In experiments on unstrained WC (cubic, Fm-3m), the band gap is 0 eV (a metal, no gap). DFT (LDA) predicts that cubic tungsten monocarbide (Fm-3m, #225) (using the TiC cell parameters) has a computed band gap of 0.00 eV.
DD-r2SCANH predicts that tetragonal AlGaAg₂S₄ (I-4, #82) has a computed band gap of 3.21 eV.
LAK predicts that La2GaCoO6 (R-3) has a computed band gap of 1.98 eV.
r2SCANh gives hexagonal Ca₂SrI₆ (P-6, #174) a computed band gap of 3.92 eV.
r2SCANh predicts that NaBiHf2O6 (R3) (+3% uniaxial strain along [11-20], other dimensions held) has a computed band gap of 4.50 eV.
r2SCAN50 predicts that tetragonal Tl₂BaTe₄ (P4/nbm, #125) has a computed band gap of 2.08 eV.
SCAN gives orthorhombic GaInAsSb (Pmm2, #25) a computed band gap of 0.00 eV.
DFT-HSE06 gives trigonal Al₆ZnAg₃ (P-3m1, #164) a computed band gap of 0.00 eV.
SCAN predicts that cubic GaIrV₆ (Pm-3, #200) has a computed band gap of 0.00 eV.
HSE12 gives trigonal VTi₃C₂As₂ (P3m1, #156) (using the Ti₃VC₂Sb₂ cell parameters) a computed band gap of 0.00 eV.
DD-r2SCANH gives hexagonal InY₂RbS₄ (P-6m2, #187) a computed band gap of 2.84 eV.
DFT-HSE06 gives tetragonal PbCdNa₂O₄ (I-42m, #121) a computed band gap of 2.25 eV.
HSE12s predicts that tetragonal SnMgSi₂Sb₄ (I-4, #82) has a computed band gap of 0.00 eV.
HSE12s+SOC gives Na2PtS2 (Immm) a computed band gap of 1.98 eV.
DFT-PBEsol gives rhombohedral ZnCd₂BeTe₄ (R3m, #160) (+3% biaxial strain in (0001), no Poisson relaxation) a computed band gap of 0.89 eV.
HISS gives monoclinic Al₃P₂Sb (Cm, #8) a computed band gap of 1.43 eV.